DFT results

* initially bare Si(100), with buckled dimers (p(2×2)), after adding 13.5 F per nm², one impact of a neutral 25 eV Xe atom, incident along the normal, on a line that passes 0.72 Å from F 1.0 Å above the top and 1.81 Å from Si 0.2 Å below the top, slab at 0 K, depths below the host's highest atom, negative above it: r2SCAN molecular dynamics (remark: the total energy wasn't well conserved; one trajectory, not a mean) Ek(projectile) at t = 63.8 fs 8.99 eV, Ek(projectile) at t = 82.7 fs 6.31 eV, Ek(projectile) at t = 191.1 fs 1.89 eV, Ek(projectile) at t = 350.1 fs 0.98 eV, Ek(projectile) at t = 551.1 fs 1.72 eV, Ek(projectile) at t = 698.1 fs 2.13 eV